With RPBE//r²SCAN+rVV10, we obtain for H2 adsorbed on a full inhibitor layer of bis(dimethylamino)dimethylsilane (bound by SiMe2(NMe2)2 → SiC4H12N* + C2H6N*; 1.3 per nm²) on clean C54-TiSi2(001) surface (1.57 nm² cell) (remark: r2SCAN+rVV10 missed its lab check on layers' densities and losses; the slab has a lower form) a non-dissociative adsorption energy (negative if bound) of 0.06 eV.
Calculations on (tert-butyl)phosphine adsorbed on H/Ge(100)-(2×1) at one H per dimer atom (1.28 nm² cell) with optB88-vdW//r²SCAN+rVV10 (remark: not checked against measurements) yield a non-dissociative adsorption energy (negative if bound) of -0.44 eV.
With ωB97M-V//r²SCAN+rVV10, we obtain for bis(tert-butylimido)bis(dimethylamido)molybdenum adsorbed on H/Si(100)-(2×1) at one H per dimer atom (2.36 nm² cell) (remark: not checked against measurements) a non-dissociative adsorption energy (negative if bound) of -0.83 eV.
With rev-vdW-DF2//r²SCAN+rVV10, we obtain for tetraisopropoxohafnium adsorbed on a full inhibitor layer of acetic acid (bound by AcOH → C2H3O2* + ½ H2; 6.7 per nm²), less one molecule per cell, on bare Cu(111) (1.48 nm² cell) (remark: not checked against measurements) a non-dissociative adsorption energy (negative if bound) of -0.72 eV.
Calculations on MoCl5 adsorbed on Mo(110) with a (2×1) array of threefold-coordinated O adatoms at a coverage of 0.5 ML (1.12 nm² cell) with optB88-vdW//r²SCAN+rVV10 (remark: not checked against measurements; includes a rearrangement of the surface; the adsorbed molecule has a nearly broken bond) yield a non-dissociative adsorption energy (negative if bound) of -2.77 eV.
With rev-vdW-DF2//r²SCAN+rVV10, we obtain for tricarbonyl(trimethylenemethane)ruthenium adsorbed on a full inhibitor layer of 1,3-dimethylimidazol-2-ylidene (bound by IMe → C5H7N2* + ½ H2; 3.4 per nm²), less one molecule per cell, on bare TiN(100) slab (1.78 nm² cell) (remark: not checked against measurements) a non-dissociative adsorption energy (negative if bound) of -0.55 eV.
Calculations on bis(N,N'-diisopropylacetamidinato)manganese adsorbed on amorphous Si3N4 with 4.3×10¹⁴ cm⁻² NH2 and 4.3×10¹⁴ cm⁻² NH (2.33 nm² cell) with HSE06-D3(BJ)//r²SCAN+rVV10 (remark: not checked against measurements; one patch of a glass that a learned potential made; the adsorbed molecule has a nearly broken bond; the slab has a lower form) yield a non-dissociative adsorption energy (negative if bound) of -1.52 eV.
With optB88-vdW//r²SCAN+rVV10, we obtain for dimethylbis(methylcyclopentadienyl)hafnium adsorbed on a full inhibitor layer of bis(dimethylamino)dimethylsilane (bound by SiMe2(NMe2)2 → SiC4H12N* + C2H6N*; 1.3 per nm²), less one molecule per cell, on clean W(110) (1.48 nm² cell) (remark: not checked against measurements; the inhibitors move aside, over an unknown barrier) a non-dissociative adsorption energy (negative if bound) of -1.35 eV.